First-principles data

Compound & Symmetry & Case & Functional & Remark & Result \\
\hline
zinc-blende GeSi & F-43m & Pd on Ge's site & r²SCAN with HSE06 band edges & further charges may be stable & emission FWHM at 300 K for hole capture in charge state -1 0.22 eV \\
chalcopyrite GaAs$_{0.5}$P$_{0.5}$ & - & $\mathrm{Cr_{Ga}}$ defect & r²SCAN with HSE06 band edges & - & emission FWHM at 300 K for electron capture in charge state 0 0.24 eV \\
rhombohedral germanium(II) telluride & - & $\mathrm{B_{i}}$ defect & r²SCAN+rVV10 with HSE06 band edges & further charges may be stable & emission FWHM at 300 K for electron capture in charge state 0 0.16 eV \\
Ge$_{3}$O$_{4}$ & P4$_{2}$/mbc & $\mathrm{V_{O}}$ defect, site 8g at 0.33 0.83 0.25 & r²SCAN with HSE06 band edges & further charges may be stable & emission FWHM at 300 K for electron capture in charge state +1 0.58 eV \\